Q: What does PBEsol ΔSCF on HSE06 geometries give for an N atom (bonded to 1 H at 1.01 Å and 2 Si at 1.71 to 1.75 Å; 5.1 Å from the defect's centre; 2.9 Å into the amorphous Si3N4 from the other interface) at an N vacancy (charge -1; 5.8 Å into the amorphous Si3N4 from the interface) in a stack of SiO2 on Si3N4 (remark: atoms' shifts narrowly missed their lab check; one small model of the interface; a lower structure may be missing)?
A: The XPS binding-energy shift of N 1s from the same atom's defect-free value is -0.16 eV, the initial-state N 1s binding energy shift relative to the same atom in the defect-free structure is -0.14 eV and the final-state relaxation contribution to the N 1s BE shift vs. the same atom with no defect is -0.02 eV.

Task: estimate the PBE0-D3(BJ)//ωB97X-D3(BJ) result for gaseous Ni(acac)I (acac: acetylacetonate) (remark: the singlet is spin-contaminated, so the true gap may be twice this).
Answer: singlet–triplet splitting E(S) − E(T) 37.8 kJ/mol

Task: estimate the rev-vdW-DF2 result for an ordered monolayer of the thiol C8H18S (R-SH → RS* + ½ H2, R = octyl) on uncoated NiAl(110) substrate (1-molecule cell, 4.33 molecules/nm²).
Answer: total number of gauche linkages in the tails 0 per cell, average number of molecule–surface bonds 2 per molecule, molecule–substrate bond length d(S–Ni) 2.27 Å and molecule–substrate bond length d(S–Al) 2.36 Å

Task: estimate the HSE06 on r2SCAN geometries result for a Zn atom (neighbours O at 1.95, 2.04, 2.05, 2.11 and 2.45 Å; H at 1.97 Å; nearest metal Zn at 2.72 Å; 1.97 Å from the defect) at interstitial H (charge -1; as H on metal; nearest metals Zn at 2.0 Å, In at 2.0 Å, Zn at 2.0 Å, Zn at 2.3 Å and Zn at 3.1 Å) in amorphous indium-zinc oxide (2:1 In:Zn) (remark: such values missed their lab check; a learned potential made the glass; it may ionize in a larger cell; usually not the lowest form at this charge).
Answer: electric quadrupole interaction constant C_Q(⁶⁷Zn) -20.7 MHz and quadrupolar asymmetry parameter ηQ 0.62

Task: estimate the harmonic transition-state theory on rev-vdW-DF2 result for the reaction Ni(EtCp)* → Ni* + (EtCp)* on Ni/Si-terminated NiSi(010) (axes b < a < c) (remark: this method missed its lab check on barriers).
Answer: log10(k1/s⁻¹), forward step, T = 200 °C 4.8, log10(k1/s⁻¹), forward step, T = 300 °C 6.2, log10(k1/s⁻¹), forward step, T = 400 °C 7.3 and log10(k_rev/s⁻¹) at 300 °C, per site at unit coverages 4.6

Q: What does r2SCAN ΔSCF on r2SCAN+rVV10 geometries give for a C atom (in C5H7CuO2; bonded to 3 H and C; one of 2 alike) of the adsorbed product of the step O-H* + Cu(acac)2 → O-Cu(acac)* + Hacac on α-cristobalite SiO2(101) with 4.9 Q³ silanols/nm² (surface coverage 0.61 nm⁻²) (remark: not checked against measurements; the product may have lower forms)?
A: The C 1s CLS relative to C coordinated to 4 H in an isolated CH4 molecule is 0.06 eV, the initial-state contribution to the C 1s core-level shift relative to C bonded to 4 H in gas-phase CH4 is 1.53 eV and the core-hole screening part of the C 1s CLS relative to C coordinated to 4 H in an isolated CH4 molecule is -1.47 eV.

Task: estimate the HSE06-D3(BJ)//r2SCAN+rVV10 result for the reaction PH3(g) → PH2* + H* (dissociative adsorption) at two neighbouring top atoms (bare Si and bare Si) on 4H-SiC(0001) that is otherwise covered with H (slab model with a 0.98 nm² lateral cell) (remark: r2SCAN+rVV10 missed its lab check on barriers; a spin crossing wasn't calculated).
Answer: Ea (relative to the adsorbed state) 0.08 eV and backward reaction barrier 2.35 eV

Q: What does RPBE give for Ti diffusing along the Σ11 (113)[1-10] STGB of fcc Rh (remark: the same calculation in r2SCAN missed its lab check)?
A: The ΔE_sub of Ti relative to the most stable Ti state there is 0.00 eV and the energy of the Ti_Rh–V_Rh pair relative to the most stable Ti state there is 1.33 eV.

Task: estimate the harmonic transition-state theory on RPBE//rev-vdW-DF2 result for the reaction Ru(cod)(CO)3* + O* → Ru(cyclo[CCH2CH2CHCHCH2CH2CH])(CO)3* + OH* on Ru(0001) precovered with 7.5 O per nm² (1.59 nm² cell, cod: 1,5-cyclooctadiene) (remark: a ligand is bound by another atom than usual; may be too fast, as any rise to the separated fragments isn't counted).
Answer: log10(kf/s⁻¹) at 200 °C, per site at unit coverages -7.3, log10(kf/s⁻¹) at 300 °C, per site at unit coverages -3.7 and log10(kf/s⁻¹) at 400 °C, per site at unit coverages -1.2

Task: estimate the CCSD(T)//PBE0-D3(BJ) result for the gas-phase reaction NiI2 + SiH4 → NiHI + SiH3I (remark: not checked against measurements; the saddle lies below the separated products; the program warned about an electronic state; a large T1 diagnostic; oxidative addition wasn't searched).
Answer: HTS − ΣH(separated reactants) at 298 K, one step 81.0 kJ/mol

Q: What does HSE06 give for the (Mg_{Al} + H_{i}) complex in wurtzite aluminum nitride (net magnetization 1 μB (q = -1), 0 μB (q = -2)) (remark: one charge is never the lowest (negative U); the pair isn't bound at some charges; such values missed their lab check)?
A: The Franck–Condon energy EFC in final charge state -1, from the ground-state geometry of initial charge state -2 is 1.22 eV, the Huang–Rhys factor in charge state -1, starting from the geometry of charge state -2 is 18, the effective phonon frequency ħΩ for charge state -1 in the -1/-2 configuration coordinate diagram is 63 meV, the Franck–Condon energy EFC in final charge state -2, from the ground-state geometry of initial charge state -1 is 1.52 eV, the Huang–Rhys factor in charge state -2, starting from the geometry of charge state -1 is 20 and the effective phonon frequency ħΩ for charge state -2 in the -1/-2 configuration coordinate diagram is 74 meV.

Q: What does harmonic transition-state theory on r2SCAN+rVV10//rev-vdW-DF2 give for decomposition of Si3H8* to SiH3SiH2* + SiH3* on C54-structured TiSi2(111) with Si termination and a precoverage of 5.9 I/nm² (slab area 1.36 × 10⁻¹⁴ cm² per cell) (remark: the same calculation in rev-vdW-DF2 missed its lab check on clean surfaces' barriers; it may split as it lands; the layer has a lower arrangement that the search missed; the layer rearranges into a higher form than its reference, and a lower one may exist)?
A: The log10(k1/s⁻¹), forward step, T = 200 °C is -2.4, the log10(k1/s⁻¹), forward step, T = 300 °C is -0.2 and the log10(k1/s⁻¹), forward step, T = 400 °C is 1.3.